DFT results

Calculations on the (11-20) surface of ZrTiNi2Ge2 (R3m) (4.0 Å film) with DFT-r2SCAN yield a VBM depth below vacuum of 4.04 eV.